DFT results

1. substitutional Cl at the O site in a-InGaZnO with In:Ga:Zn = 5:1:6: HSE06 hybrid DFT (remark: a learned potential made the glass; not checked against measurements; some of the neutral vacancies are shallow in r2SCAN, and may ionise in a larger cell) standard deviation over sites of the Fermi level, counted upwards from the conduction band minimum, at which the ion takes two electrons and parts into a neutral O vacancy and a distant ion (charge +1) 0.36 eV
2. Cl on O's site in amorphous In-Ga oxide (In:Ga = 3:1): HSE06 hybrid DFT (remark: a learned potential made the glass; not checked against measurements; the sites that gave a value needn't be typical; some of the neutral vacancies are shallow in r2SCAN, and may ionise in a larger cell) standard deviation over sites of the Fermi level, counted upwards from the conduction band minimum, at which the ion takes two electrons and parts into a neutral O vacancy and a distant ion (charge +1) 0.25 eV
3. F_O in amorphous Ga-Zn oxide (Ga:Zn = 2:1): r2SCAN meta-GGA (remark: a learned potential made the glass; not checked against measurements) standard deviation over sites of the Fermi level, counted upwards from the conduction band minimum, at which the ion takes two electrons and parts into a neutral O vacancy and a distant ion (charge +1) 0.19 eV